Calculated properties

β-Si3N4(0001) surface with NH2 and NH densities of 6.0 and 6.0 nm⁻², then with 1.3 nm⁻² of HF added, recoil ejection of NH3 from the surface, 0 K, 1.50 nm² cell, one trajectory, 0.4487 eV kick of NH3 as one unit along the outward surface normal, not covalently bound, N 0.64 Å beneath the topmost atom
functional: r²SCAN molecular dynamics
remark: may be off, as the trajectory didn't conserve energy well
rise of the NH3 (at 23.8 fs): 0.53 Å
rise of the NH3 (at 49.3 fs): 1.02 Å
rise of the NH3 (at 79.3 fs): 1.52 Å

vitreous CaMgSi2O6, one N2 molecule, guest in the most stable position of one cell, its centre 2.45 Å from the nearest atom of the empty glass, nearest guest–host pair N–O at 2.63 Å
functional: PBE0-D3(BJ) on r²SCAN+rVV10 geometries
remark: not checked against measurements; a learned potential made the glass
solution energy (from the free gas, negative if bound): 0.19 eV

Si3N4 on the polar faces of Al0.25Ga0.75N, N dangling bond (backed by two Si and one Ga) (charge +1; 1.4 Å into the amorphous Si3N4 from the interface at the metal face (0001) of Al0.25Ga0.75N; nearest its centre are N at 0.0 Å, N at 1.5 Å and Si at 1.9 Å) in a stack
functional: PBEsol on HSE06 geometries
remark: atoms' shifts narrowly missed their lab check; one small model of the interface
initial-state N 1s binding-energy shift caused by the defect (one atom 0.0 Å from the defect's centre): 2.33 eV
initial-state N 1s binding-energy shift caused by the defect (one atom 1.5 Å from the defect's centre): 3.47 eV
initial-state Si 2p binding-energy shift caused by the defect (one atom 1.9 Å from the defect's centre, the lower in value of 2 sorts there): 0.45 eV
initial-state Si 2p binding-energy shift caused by the defect (one atom 1.9 Å from the defect's centre, the higher in value of 2 sorts there): 0.59 eV
initial-state Ga 2p binding-energy shift caused by the defect (one atom 2.1 Å from the defect's centre): 0.57 eV
initial-state Si 2p binding-energy shift caused by the defect (one atom 2.7 Å from the defect's centre): 0.85 eV

a 3-atom Ir cluster on bare Si(100), with buckled dimers (p(2×2)), lowest form found, including any reaction with the surface
functional: r²SCAN+rVV10
remark: an atom lies within the surface; the lowest form lies wholly beneath the top layer; it reacts with the surface, and a lower structure may well be missing
net Hirshfeld spin moment on the cluster: 0.3 μB